DFT results

Q: What does r²SCAN give for Sr2Ag4Ga3Ge in No. 115?
A: The reflectance (450 nm) is 63 %, the reflectance (550 nm) is 68 %, the reflectance (633 nm) is 74 % and the reflectance (650 nm) is 74 %.

Q: What does r²SCAN give for Hf6ZnSe2 in No. 189?
A: The reflectance (450 nm) is 51 %, the reflectance (550 nm) is 56 %, the reflectance (633 nm) is 60 % and the reflectance (650 nm) is 60 %.

Q: What does r²SCAN give for Ba2Pd2Zn15 in No. 166?
A: The reflectance (450 nm) is 64 %, the reflectance (550 nm) is 69 %, the reflectance (633 nm) is 67 % and the reflectance (650 nm) is 68 %.

Task: estimate the r²SCAN result for Ti6IrZn in Pm-3.
Answer: reflectance (450 nm) 52 %, reflectance (550 nm) 58 %, reflectance (633 nm) 63 % and reflectance (650 nm) 62 %

Task: estimate the r2SCAN+rVV10 result for ZrTaS4 in No. 10.
Answer: reflectance (450 nm) 34 %, reflectance (550 nm) 37 %, reflectance (633 nm) 33 % and reflectance (650 nm) 33 %

Q: What does r²SCAN give for SrIr3Si2 in No. 74?
A: The reflectance (450 nm) is 47 %, the reflectance (550 nm) is 37 %, the reflectance (633 nm) is 47 % and the reflectance (650 nm) is 50 %.

Task: estimate the r²SCAN result for BaCuF6 in No. 166.
Answer: reflectance (450 nm) 16 %, reflectance (550 nm) 14 %, reflectance (633 nm) 13 % and reflectance (650 nm) 12 %

Q: What does r²SCAN give for YMg2GaGe2 in Pmc21?
A: The reflectance (450 nm) is 60 %, the reflectance (550 nm) is 57 %, the reflectance (633 nm) is 56 % and the reflectance (650 nm) is 56 %.

Task: estimate the r²SCAN result for MgPd2Ga2 in No. 127.
Answer: reflectance (450 nm) 53 %, reflectance (550 nm) 61 %, reflectance (633 nm) 62 % and reflectance (650 nm) 62 %

Task: estimate the r2SCAN+rVV10 result for BaAg2SiTe4 in No. 23.
Answer: reflectance (450 nm) 37 %, reflectance (550 nm) 33 %, reflectance (633 nm) 31 % and reflectance (650 nm) 31 %

Task: estimate the r²SCAN result for In14GaBi in No. 123.
Answer: reflectance (450 nm) 87 %, reflectance (550 nm) 88 %, reflectance (633 nm) 87 % and reflectance (650 nm) 87 %

Q: What does r²SCAN give for HfZr2IrAu2In3 in No. 38?
A: The reflectance (450 nm) is 45 %, the reflectance (550 nm) is 52 %, the reflectance (633 nm) is 53 % and the reflectance (650 nm) is 52 %.

Q: What does r²SCAN give for Rh6Be5As in Cmmm?
A: The reflectance (450 nm) is 47 %, the reflectance (550 nm) is 46 %, the reflectance (633 nm) is 46 % and the reflectance (650 nm) is 46 %.

Q: What does r²SCAN give for NiAgZn6 in No. 123?
A: The reflectance (450 nm) is 65 %, the reflectance (550 nm) is 67 %, the reflectance (633 nm) is 67 % and the reflectance (650 nm) is 67 %.

Q: What does r²SCAN give for MgCo2Ge2 in No. 139?
A: The reflectance (450 nm) is 39 %, the reflectance (550 nm) is 36 %, the reflectance (633 nm) is 51 % and the reflectance (650 nm) is 54 %.

Task: estimate the r²SCAN result for ScIr5 in Cmmm.
Answer: reflectance (450 nm) 63 %, reflectance (550 nm) 66 %, reflectance (633 nm) 66 % and reflectance (650 nm) 66 %

Task: estimate the r²SCAN result for La3Au2Zn in No. 123.
Answer: reflectance (450 nm) 54 %, reflectance (550 nm) 65 %, reflectance (633 nm) 60 % and reflectance (650 nm) 60 %

Task: estimate the r²SCAN result for Y2Pt3AlSi4 in No. 115.
Answer: reflectance (450 nm) 45 %, reflectance (550 nm) 44 %, reflectance (633 nm) 46 % and reflectance (650 nm) 46 %

Q: What does r²SCAN give for YRh5P2 in No. 71?
A: The reflectance (450 nm) is 56 %, the reflectance (550 nm) is 53 %, the reflectance (633 nm) is 58 % and the reflectance (650 nm) is 59 %.

Q: What does r²SCAN give for Ba4PtAu in No. 123?
A: The reflectance (450 nm) is 14 %, the reflectance (550 nm) is 45 %, the reflectance (633 nm) is 61 % and the reflectance (650 nm) is 63 %.

Q: What does r²SCAN give for Heusler Co2MnGe?
A: The reflectance (450 nm) is 54 %, the reflectance (550 nm) is 44 %, the reflectance (633 nm) is 39 % and the reflectance (650 nm) is 39 %.

Task: estimate the r2SCAN+U result for Pu3F8 in No. 221.
Answer: reflectance (450 nm) 8 %, reflectance (550 nm) 6 %, reflectance (633 nm) 6 % and reflectance (650 nm) 6 %

Task: estimate the r²SCAN result for Y3Mg2Zn2 in C2/m.
Answer: reflectance (450 nm) 51 %, reflectance (550 nm) 50 %, reflectance (633 nm) 51 % and reflectance (650 nm) 52 %

Task: estimate the r²SCAN result for Ca5AgAu2 in No. 140.
Answer: reflectance (450 nm) 71 %, reflectance (550 nm) 74 %, reflectance (633 nm) 74 % and reflectance (650 nm) 74 %